PBEsol predicts that GdIr2Ga2 (I4/mmm) (-2% uniaxial strain along [001]) has a cell parameter a of 4.226 Å, a c-axis lattice parameter of 9.774 Å, a mass density of 12.96 g cm⁻³, an average nearest-neighbor distance of 2.593 Å, a shortest Ir nearest-neighbour distance of 2.445 Å and a largest Ir–ligand distance in the first coordination shell of 2.445 Å. vdW-DF3-opt2 predicts that double perovskite Ba2ScNbO6 (Fm-3m) has a V/N of 14.0 Å³/atom. HSE06 gives Sr2MgSbAs (#36) a calculated energy band gap of 1.48 eV. WC predicts that TiIr2Zn (P4/mmm) has a V/N of 14.0 Å³/atom. HSE06 predicts that Zr3IrRh2Zn3 (#189) has a calculated energy band gap of 0.00 eV. PET-OMat-S (machine-learned potential) gives Pd2Cu2Zn (#139) a C44 of 87.30 GPa, a Poisson's ratio from the Hill-averaged bulk and shear moduli of 0.355, a longitudinal wave speed cL in a polycrystal of 4.568 km/s, a shear sound speed (polycrystalline) of 2.163 km/s and a θD^el of 303.8 K. PBEsol gives BaSr5Ga6 (#8) a formation energy per atom of -0.41 eV atom⁻¹. r2SCAN gives Ag3Sb11 (#8) a conduction-band effective mass of 0.30 m0. PBEsol gives LaSbS2F2 (Pmn21) (+0.75% biaxial strain in the (001) plane) an energy difference ΔE with respect to the unstrained lattice of 0.746 meV per atom and a mean in-plane stress σ∥ (positive = tensile) of 0.842 GPa. PBEsol gives In2GaNSb2 (#156) (remark: doubtful) a phonon-limited basal-plane resistivity at 300 K of 89.99 μΩ-cm, a phonon-limited resistivity along the c axis at 300 K of 239.4 μΩ-cm, a λep of 0.463 and an electron mean free path at 300 K of 4.843 nm. SevenNet-l3i5 (machine-learned potential) gives GaAl5NAs5 (#156) a V/N of 21.3 Å³/atom. optB88-vdW predicts that Sn2S3 (P-3m1) has a DOS within ~0.2 eV of EF of 0.417 states/eV per atom. PBEsol+SOC gives InVO2 (R-3m) (+4.5% shear strain between [0001] and [1-100]) a magnetic moment per atom of 0.43 μB/atom. PET-OMat-S (machine-learned potential) predicts that Mg3La3Cu2AuZn3 (Imm2) has a Voigt–Reuss–Hill shear modulus of 15.64 GPa, a VRH-averaged elastic modulus E of 43.07 GPa, a highest zone-center phonon frequency of the computed cell of 191.4 1/cm, an alloy formation enthalpy from the F-43m parent compounds MgLaCuZn and MgLaAuZn of 0.271 meV per atom, a Poisson's ratio from the Hill-averaged bulk and shear moduli of 0.377 and a longitudinal wave speed cL in a polycrystal of 3.510 km/s. r2SCAN predicts that Y6Cd2AlIn3 (#107) has a V/N of 25.9 Å³/atom. PBEsol gives PtCu2In (#123) a DOS within ~0.2 eV of EF of 0.383 states/eV per atom, an average Fermi velocity of 6.995 10⁵ m/s, a Voigt–Reuss–Hill shear modulus of 52.82 GPa, a VRH-averaged elastic modulus E of 143.2 GPa, a C11 of 225.9 GPa and a C12 of 143.3 GPa. rev-vdW-DF2 predicts that tin(IV) sulfide (SnS2) (#166) has a V/N of 23.2 Å³/atom. r2SCAN gives YIr4In (#216) a mass density of 15.48 g cm⁻³, an average nearest-neighbor distance of 2.786 Å, a cell parameter a of 7.473 Å and a mean distance between the iridium site and the 6 closest atoms of 2.642 Å. r2SCAN gives TiGaAl (#187) (in the unit cell of ScGaAl) a DOS within ~0.2 eV of EF of 0.651 states/eV per atom, an average Fermi velocity of 3.759 10⁵ m/s, a ħω_p (directional average) of 3.920 eV, a basal-plane Drude plasma energy ħω_p of 2.843 eV, an intraband plasma energy for polarisation parallel to the c axis of 5.470 eV and a ρ0λ averaged over transport directions of 13.64 10⁻¹⁶ Ω m². PBEsol0 predicts that In2AlAs2Bi (#8) (in the unit cell of In2AlAs2Sb) has a calculated lowest direct bandgap of 0.655 eV. r2SCAN gives InBY4Sb6 (#8) a mean distance between the boron site and the 4 closest atoms of 2.542 Å. LDA predicts that In2Al2N3Sb (#6) (ε_biax = +1.5% in the (100) plane) has a DOS within ~0.2 eV of EF of 0.149 states/eV per atom. PBEsol gives MgAgSn (#216) a C44 of 29.45 GPa, a ħω_p (directional average) of 6.679 eV, a ρ0λ averaged over transport directions of 11.83 10⁻¹⁶ Ω m², a Poisson's ratio from the Hill-averaged bulk and shear moduli of 0.331, a longitudinal wave speed cL in a polycrystal of 3.943 km/s and a shear sound speed (polycrystalline) of 1.981 km/s. r2SCAN gives Co2Al2Si (#164) a bulk resistivity at room temperature of 11.9 μΩ-cm.